Computed values

La2BiO2 [I4/mmm], Li substituting for Bi, 1 in 5 / vdW-DF-cx / density of electronic states g(E) within roughly 0.4 eV on either side of the Fermi level: 0.177 states/eV per atom
Ru1 Sn1(110) surface [Pm-3m], 13.6 Å thin film / r2SCAN meta-GGA / surface energy γ: 1.03 J/m²
Co3 Pt4 W2(100) surface [C2/m], 12.1 Å thin film / HSEsol (remark: doubtful) / workfunction: 4.25 eV
Al1 Nb5 Sn2 [I4/mcm] / PET-OMat-S (machine-learned potential) / heat of formation: -0.23 eV per atom
Cd1 Hg2 S2 Se1 [Cmc21], Te dopant on a S site, on 1 of 12 sublattice sites / HSE12+SOC / computed maximum gap around the Fermi energy: 0.929 eV / computed energy gap between occupied and unoccupied states: 0.929 eV
Al1 Cu10 Ga1 Hg4 [Cmmm] / PET-OMAD-S (machine-learned potential) (remark: doubtful: the cell and its end members may not have kept one structure) / excess enthalpy over a mechanical mixture of I4/mmm Cu5Hg2Al and I4/mmm Cu5Hg2Ga: -0.133 meV/atom
Ag3 Ca1 In1(100) surface [I4mm], 6.2 Å thin film / DFT (PBEsol) / workfunction: 3.52 eV
O3 S1 [P21/c], P dopant on an O site (site 2 of 3), on 1 of 24 sublattice sites / DFT-LDA / computed energy gap between occupied and unoccupied states: 0.739 eV
As1 Ge1 Sb1 Zn1 [I212121] / HSE06 hybrid DFT / computed E_g: 0.52 eV
Pb4Se3Te [P4/mmm] / PET-MAD-S 1.6 (machine-learned potential) / mean atomic volume: 31.1 Å^3/atom
Mg4LaIr2 [P42/mnm], (100) surface, 8.4 Å film / r2SCAN meta-GGA / mean nearest-neighbour (NN) spacing: 2.661 angstrom / film thickness (nucleus to nucleus): 7.284 angstrom / closest atom–atom distance: 2.557 angstrom
Au1 La1 O3(100) surface [P21/m], 7.6 Å thin film / r2SCAN+rVV10 / ionization potential: 4.38 eV
Rh2AsBi [P21/c], neutral As-on-Bi antisite, 32-atom cell / rev-vdW-DF2 / density of electronic states g(E) within roughly 0.4 eV on either side of the Fermi level: 0.560 states/eV per atom
lithium azide (LiN3), (010)-oriented surface, 6.6 Å thin film / TASK / CBM depth below vacuum: 0.78 eV
As1 Hf4 N2 Sn1 [P-6m2] / DFT (PBEsol) (remark: doubtful) / density of electronic states g(E) within roughly 0.4 eV on either side of the Fermi level: 0.373 states/eV per atom
B8 V1 W3 [P6/mmm] / DFT-LDA (remark: doubtful: it includes the strain energy of another functional's geometry) / heat of formation: -0.30 eV per atom
Cd2 Mg2 Se1 Te3 [Pm] / PET-MAD-S 1.6 (machine-learned potential) / bulk modulus: 39 GPa
As1 Rh1 Sc1(10-10) surface [P-62m], 22.7 Å thin film / HSE06 hybrid DFT / density of electronic states g(E) within roughly 0.2 eV on either side of the Fermi level: 0.493 states/eV per atom
Co1 Pt6 Rh2 Sc3 [C2/m] / HSE06 hybrid DFT (remark: doubtful) / mean atomic volume: 15.3 Å^3/atom
Cd1 S3 Sn2 [Imm2], isolated sheet, 2-layer / r2SCAN+rVV10 / CBM depth below vacuum: 3.62 eV
Au4 In1 Sr1 [F-43m], K dopant on a Sr site, doped with 25% potassium / r2SCAN meta-GGA / lattice constant a: 8.007 angstrom / mean distance between the dopant and its 16 nearest neighbours: 3.350 angstrom / atomic volume change ΔΩ/Ω_0: 0.122 %
Ba3 N2 O1 Zn1(110) surface [P4/mmm], 14.4 Å thin film / DFT (PBEsol) / CBM depth below vacuum: 2.15 eV
ordered CdS0.75Se0.25 [Pm], neutral Se monovacancy, 32-atom supercell / MGGAC / computed maximum gap around the Fermi energy: 2.190 eV / computed energy gap between occupied and unoccupied states: 2.190 eV
ordered Fe2Ga0.5Al2.5(110) surface [P4/mmm], 4.1 Å thin film / DFT (PBEsol) / workfunction: 4.41 eV